| crystal | space group | case | theory | bulk modulus K [GPa] |
|---|---|---|---|---|
| intermetallic Y₃Co₂Zn | P4/mmm | - | DFT (PBEsol) | 83 |
| InGaAl₅As₇ (indium gallium aluminum arsenide) | R3m | - | DFT (PBEsol) | 69 |
| intermetallic Nb₂TaAu₂ | I4/mmm | in the Nb₂VAu₂ lattice | PET-MAD-S 1.6 (machine-learned potential) | 203 |
| intermetallic Ni₃PdPt₄Pb₄ | Cm | - | SevenNet-l3i5 (machine-learned potential) | 124 |